r²SCAN gives the (1̄13) facet of intermetallic Fe₂Co₁₃ [P1̄, No. 2] a r2SCAN-calculated oxygen adsorption energy ΔE_O of -0.824 eV. r²SCAN gives the (001) facet of platinum zinc phosphide Pt₅ZnP [P4/mmm, No. 123] a r2SCAN-calculated oxygen adsorption energy ΔE_O of 0.048 eV, an OOH adsorption energy (r2SCAN) of 3.02 eV and a r2SCAN adsorption energy of O relative to that of OOH of -2.97 eV.